DFT results

Formula  Symmetry  Case  Functional  Remark  Result
rutile TiO2  P42/mnm  interstitial Ru  DFT (r2SCAN)  -  ruthenium Bader net charge at a total defect charge of +6 2.23 e; ruthenium Bader net charge at a total defect charge of +5 2.06 e; ruthenium Bader net charge at a total defect charge of +4 1.78 e; ruthenium Bader net charge at a total defect charge of +3 1.50 e; ruthenium Bader net charge at a total defect charge of +2 1.21 e
α-aluminium trifluoride  -  Ru_i defect  DFT (r2SCAN)  the guest may have taken a host atom's site  ruthenium Bader net charge at a total defect charge of +4 2.24 e; ruthenium Bader net charge at a total defect charge of +3 1.84 e
2H-WS2  P63/mmc  Ru on W's site  r²SCAN+rVV10  -  ruthenium Bader net charge at a total defect charge of +1 0.63 e; ruthenium Bader net charge at a total defect charge of 0 0.59 e; ruthenium Bader net charge at a total defect charge of -1 0.60 e
ordered InAs0.25P0.75  P-43m  Ru_i defect, an ordered alloy  r²SCAN+rVV10  -  ruthenium Bader net charge at a total defect charge of +2 0.21 e; ruthenium Bader net charge at a total defect charge of +1 0.07 e; ruthenium Bader net charge at a total defect charge of 0 -0.11 e
wurtzite indium mononitride  P63mc  Ru_i defect  DFT (r2SCAN)  -  ruthenium Bader net charge at a total defect charge of +4 0.92 e; ruthenium Bader net charge at a total defect charge of +3 0.69 e; ruthenium Bader net charge at a total defect charge of +2 0.62 e
baddeleyite-type hafnium(IV) oxide  -  Ru_Hf defect  DFT (r2SCAN)  -  ruthenium Bader net charge at a total defect charge of -4 0.40 e
HfSiO4  I41/amd  interstitial Ru  DFT (r2SCAN)  -  ruthenium Bader net charge at a total defect charge of -4 -1.26 e
α-germanium(II) selenide  -  Ru_i defect  r²SCAN+rVV10  -  ruthenium Bader net charge at a total defect charge of +2 0.03 e; ruthenium Bader net charge at a total defect charge of 0 -0.13 e; ruthenium Bader net charge at a total defect charge of -1 -0.11 e; ruthenium Bader net charge at a total defect charge of -2 -0.19 e